PET-OMAD-S (machine-learned potential) predicts that Hf3RhCu2 in P4/mmm, No. 123 has an elastic constant C44 of 51.39 GPa and a Poisson's ratio (Hill average) of 0.388.